β-Ga2O3 (space group C2/m), Be on Ga's site next to Zr on Ga's site, charge +1, spin 1/2, on the Ga site with 4 O at a mean 1.84 Å and the Ga site with 6 O at a mean 2.00 Å, about C1 symmetry, nucleus: O with 1 Be at 1.87 Å and 2 Ga at 2.11 Å, with the most spin by HSE06 => site-projected net spin of p character (PAW sphere) 0.722 electrons
reaction Ir(MeCp)(chd)* → Ir(cyclo[C(CH2)CHCHCHCH])(chd)* + H* on Ir(211) precovered with 7.7 O per nm², 1.82 nm² cell, chd: 1,3-cyclohexadiene by optB88-vdW//rev-vdW-DF2 (remark: the same calculation in rev-vdW-DF2 missed its lab check on clean surfaces' barriers; it binds differently on the clean surface) => coverage-induced shift of the transition-state energy from its clean-surface value, both relative to the gas phase 2.20 eV
AlN (0001) face with adsorbed fluorine (F/top-layer Al atomic ratio = 0.75), Cl atom (bonded to H, and to Al of the surface; donating an H bond to F) of intact adsorbed HCl, surface concentration Γ = 1.00 nm⁻² by HSE06 ΔSCF on r²SCAN+rVV10 geometries (remark: not checked against measurements; the slab has an unscreened polarization field; at best metastable, as a reacted form is lower; a bond of the surface opens) => Cl 2p3/2 binding energy minus that of Cl bonded to H in gaseous HCl -0.68 eV
hexagonal Ti₂AlN (space group P6₃/mmc), oxygen trapped by the aluminum vacancy, O coordinated by 3 Ti by r²SCAN+rVV10 on rescaled r²SCAN geometries (remark: not checked against measurements) => interstitial O–vacancy binding energy without zero-point correction (positive = attractive) 0.72 eV, vacancy trap binding energy for the oxygen interstitial (attraction positive, r2SCAN ZPVE included) 0.72 eV
Cu(CH3N(CH2)CH2CH(CH3)O)(dmap) adsorbed on Al/Cu-terminated θ-CuAl2(101), dmap: 1-dimethylamino-2-propoxide by RPBE//rev-vdW-DF2 (remark: the same calculation in rev-vdW-DF2 missed its lab check; the surface itself rearranges; some starts fell apart, so it may be short-lived) => ΔEf (vs. Cu(s), CH₄(g), NH₃(g), H₂O(g), H₂(g)) 11.56 eV
B-precovered Ru(0001) (23.6 B per nm²) with adsorbed RuOF₄, slab area 1.02 × 10⁻¹⁴ cm² per cell by rev-vdW-DF2 (remark: it may split as it lands; the layer has a lower arrangement that the search missed; the search may have missed a lower arrangement of the layer) => minimum adsorbate–surface F–B distance 1.42 angstrom, minimum adsorbate–surface O–B distance 1.44 angstrom, maximum Ru–F bond distance in the adsorbate 2.22 angstrom, Ru–O bond length in the adsorbate 2.08 angstrom
ordered Hf₀.₅Zr₀.₅O₂ (space group Pc), substitutional Ag on the Hf site (Ag(Hf)), polar orthorhombic phase, Hf and Zr in alternate (001) planes, charge -2, spin 1/2, about C1 symmetry, nucleus: O with 2 Zr at 2.12 to 2.19 Å, 1 Hf at 2.19 Å and 1 Ag at 2.21 Å, 2.21 Å from the atom with the most spin by HSE06 (remark: the sign means little, as η is near 1) => ¹⁷O quadrupole coupling constant 1.29 MHz, nuclear quadrupole coupling asymmetry η 0.94
COOH adsorbed on the (111) face of rhodium after preadsorption of 1.9 C5H4CH3 groups per nm², slab area 1.57 × 10⁻¹⁴ cm² per cell by RPBE//rev-vdW-DF2 (remark: the same calculation in rev-vdW-DF2 missed its lab check on clean surfaces; the clean surface's cell may differ in width) => change in adsorbate binding energy from the clean surface (positive = weakened, negative = strengthened) 0.07 eV
neutral hydrolysis of the Si–O bond in the Ti silicate model cluster Si(OH)₃-OTi(OH)₃ in water, 3 additional explicit water molecules, pure water, associative mechanism by ωB97M-V/C-PCM//B3LYP-D4 (remark: this method missed its lab check; the metal has fewer neighbors than in many solids, so may react far more easily than its film; the metal may hold too few waters; forms with a further bridge, which can be much lower, were left out) => common logarithm of the transition-state theory (TST) rate per bond per second in pure water at 25 °C 0.5
gas-phase silyl group transfer between NbBr₅ and SiHCl₃ producing Nb(SiCl₃)Br₄ and HBr by transition-state theory with Eckart tunneling on PW6B95-D3(BJ)//ωB97X-D3(BJ) (remark: not checked against measurements) => log10 of the high-pressure-limit rate constant (cm³ molecule⁻¹ s⁻¹) at 100 °C -30.6, log10 of the high-pressure-limit rate constant (cm³ molecule⁻¹ s⁻¹) at 200 °C -27.5, log10 of the high-pressure-limit rate constant (cm³ molecule⁻¹ s⁻¹) at 300 °C -25.4, log10 of the high-pressure-limit rate constant (cm³ molecule⁻¹ s⁻¹) at 400 °C -24.0
amorphous In-Ga-Zn-O (In:Ga:Zn = 2:3:1), Ga atom (bonded to 4 O; 3.85 Å from the defect) at an O vacancy with one H 2.5 Å away (charge -1; as H on metal; the missing O was bonded to 2 Ga and 1 Zn; the metals nearest to the vacant site are Ga at 1.4 Å, Zn at 1.6 Å, Ga at 2.9 Å, Ga at 3.4 Å and Zn at 3.4 Å) by r2SCAN (remark: such values missed their lab check; a learned potential made the glass; metals trap two of the electrons, and in HSE06 such forms are almost never as stable as charge +1) => nuclear quadrupole coupling constant C_Q of ⁷¹Ga 18.6 MHz, asymmetry parameter of the nuclear quadrupole interaction 0.78
gaseous GeH(NMe2), name: (dimethylamido)hydridogermanium by G0W0@ωB97X-D3(BJ)//ωB97X-D3(BJ) => electron binding energy of occupied level 7, numbered downward from the highest with degenerate levels taken together 15.5 eV, electron binding energy of occupied level 8, numbered downward from the highest with degenerate levels taken together 15.7 eV, electron binding energy of occupied level 9, numbered downward from the highest with degenerate levels taken together 17.3 eV